compound; space group; theory; enthalpy of formation [eV atom⁻¹]
CaAg5In; I-4m2; LAK; -0.12